Computed values

We ran r2SCAN on aluminium oxide [R-3c] (corundum-type structure, in tension along [10-10], other stresses relaxed) and found that its E_strain at tensile strain ε = 10.8% is 102.1 meV/atom and its E_strain at tensile strain ε = 12.5% is 126.4 meV/atom.

When NH2 on a-HfO2 with 6.7 F per nm² (coverage 0.84 per nm², intact) is calculated with RPBE-D3//r²SCAN+rVV10 (remark: not checked against measurements; one small patch, and a learned potential made the glass; the surface is metastable, as it has a lower form; a bond of the surface opens), the ΔE_ads (negative means binding) is -1.15 eV.

We ran CCSD(T)//ωB97X-D3(BJ) on the Hf(OH)3 + Cl⁻ channel of DEA to gaseous HfCl(OH)3 (remark: not checked against measurements) and found that its thermodynamic threshold energy at 0 K is 1.82 eV.

We ran r2SCAN on nitrogen incorporated in place of oxygen in an amorphous Ga-Zn-O network (Ga-to-Zn ratio of 1 to 5) (at an O site originally bonded to Zn at 1.93 Å, Zn at 1.95 Å, Zn at 1.95 Å, Zn at 2.02 Å) (remark: a learned potential made the glass; not checked against measurements, and a related check on crystals missed; one site in one model) and found that its V_O filling energy per ½N2 (charge 0 vacant, -1 occupied, εF at the CBM, negative if energy is released) is -0.02 eV and its V_O filling energy per ½N2 (charge +2 vacant, -1 occupied, εF at the CBM, negative if energy is released) is -1.52 eV.

When GaN (P63mc) with S on 1.39% of the N sites (6.1×10²⁰ cm⁻³) (periodic array of neutral dopants, at the undoped r2SCAN lattice, no spin-orbit coupling) is calculated with TASK on r²SCAN geometries (remark: not checked against measurements), the ΔE_VBM (doped minus undoped, host cores aligned) is -0.024 eV, the Bloch spectral weight of the VB edge is 99 %, the S contribution to the valence band maximum is 0.4 %, the EC(doped) − EC(undoped) with the host cores aligned is -0.021 eV, the spectral weight PKm(k) of the conduction band edge state is 99 % and the S-projected weight of the conduction-band edge is 0.5 %.

When an O atom (neighbours Ga at 1.86 Å (which has 4 O), Ga at 1.87 Å (4 O), Zn at 1.89 Å (4 O)) in In-Ga-Zn oxide (amorphous, 1:1:4 metal atomic ratio) (defect-free, quenched sample 3, 1 eV broadening, energy scale calibrated to ZnO's measured peak) is calculated with r²SCAN with half a core hole (remark: such values missed their lab check; a learned potential made the glass), the photon energy at which the O K-edge absorption cross section first reaches 0.25 Mb is 533.16 eV, the center of gravity of the O K-edge absorption from 528 to 548 eV is 539.21 eV, the position of the 1st of 2 absorption peaks at the O K edge is 537.2 eV and the O K-edge XAS peak position (peak 2 of 2) is 545.7 eV.

When the reactant complex of the gas-phase abstraction CuCl + CH3 → Cu + CH3Cl (doublet) is calculated with ωB97X-D3(BJ), the entropy relative to the separated reactants at 298 K and 1 bar is -115.3 J/(mol K), the length of the additional Cu-C bond between the two reactants is 1.91 angstrom, the Mayer bond order for the additional inter-reactant Cu-C bond is 0.96, the Σq_Hirshfeld (atoms of reactant 1) is 0.11 e and the total spin population on the atoms of the first reactant is 0.64.

When interstitial H in amorphous In-Ga oxide (In:Ga = 2:1) (180-atom sample no. 4) is calculated with HSE06 (remark: a learned potential made the glass; not checked against measurements; the RPA puts such levels lower in energy), the energy below the CB edge at which the formation energies of the most stable +1 site and the most stable -1 site cross (hydride only for charge -1) is -0.88 eV and the thermodynamic (+1/-1) level measured downwards from the conduction band minimum, with the site optimized separately for each charge state is -0.70 eV.

When the reaction SiHCl3 → SiHCl2* + Cl* on bare Si(100), with buckled dimers (p(2×2)) (1.18 nm² cell) is calculated with r²SCAN+rVV10 (remark: this method missed its lab check on barriers; a lower path may exist), the activation energy from the adsorbed state is 0.16 eV and the ΔE‡ relative to the separated reactants is -0.26 eV.

When atomic N on the Si-terminated tetragonal WSi2(112) surface (1.2 N atoms/nm², most stable site) is calculated with RPBE on rescaled rev-vdW-DF2 geometries (remark: the same calculation in rev-vdW-DF2 missed its lab check on pure metals), the N chemisorption energy (gas ref. NH3 − 3/2 H2, exothermic negative) is 0.25 eV.

When an In atom (neighbours O at 2.06, 2.11, 2.13, 2.23 and 2.25 Å; nearest metal In at 3.11 Å; 4.75 Å from the defect) at an O vacancy (charge +1; the missing O was bonded to 2 In and 1 Ga; nearest metals In at 1.5 Å, Ga at 2.6 Å, In at 2.7 Å, Zn at 3.2 Å and In at 4.7 Å) in amorphous In-Ga-Zn oxide (In:Ga:Zn = 4:1:1) is calculated with HSE06 on r²SCAN geometries (remark: a learned potential made the glass; this form is never the stable one in HSE06), the s-orbital spin population in the atom's PAW sphere is 0.001 electrons, the on-site p spin magnetisation within the PAW radius is 0.001 electrons and the d-orbital spin population in the atom's PAW sphere is 0.000 electrons.

We ran HSE06 on a Sn dopant on a La site complexed with a vacancy on the La sublattice in A-lanthanum(III) oxide (in the lowest form on its migration path) (remark: a rival form or path lies close; depends on the cell's size; not checked against measurements) and found that its relaxation volume ΔV_rel of the -2 charge state, Fermi energy at the valence band edge is 1.9 Å^3 and its relaxation volume for q = -2, EF at the CBM is 0.2 Å^3.